compound; system; functional; remark; shortest bond length Ru-Al [Å]; longest bond length Ru-Al [Å]; shortest bond length Ru-Ru [Å]; longest bond length Ru-Ru [Å]; bond length Ru-Si (to the adsorbate) [Å]
clean (110)-oriented RuAl surface; "surface Ru atom (bonded to 6 Al and 4 Ru, and to Si of the adsorbate; level with the adsorbate-free surface's top heavy atom) beside intact adsorbed Si(OEt)4, at a coverage of 1.00/nm²"; r2SCAN+rVV10; at best metastable, as a reacted form is lower; 2.58; 2.63; 2.81; 3.10; 2.40